orthorhombic LiNdTi₂O₆ (lithium neodymium titanium oxide) in Pmc2₁, No. 26, (010) surface plane
functional: r²SCAN
E_surf: 1.18 J m⁻²